DFT results

iridium germanide IrGe in Pnma, no. 62; PBEsol; bulk modulus B 192 GPa
silver copper lead selenide Ag₂CuPbSe₄ in I4̄, no. 82; SevenNet-l3i5 (machine-learned potential); bulk modulus B 45 GPa
intermetallic FeIr₆Cu in P4/mmm, no. 123; LDA (remark: doubtful); bulk modulus B 362 GPa
cesium manganese chloride Cs₃MnCl₅ in I4/mcm, no. 140; r²SCAN; bulk modulus B 13 GPa